cubic Co₅AuS₈ [F4̄3m] was studied in DFT-r2SCAN, where its L* value equals 72, its a* equals 1, its colour coordinate b* equals 2 and its C* value in CIELAB color space equals 2.
tetragonal SrMgInSn₂ [I4̄m2] was studied in DFT-r2SCAN, where its elastic shear modulus equals 9.3 GPa, its Young's modulus equals 25.9 GPa, its Poisson's coefficient ν equals 0.40, its ρ equals 5.32 g cm⁻³, its bulk modulus of elasticity equals 41.7 GPa and its A^U equals 4.6.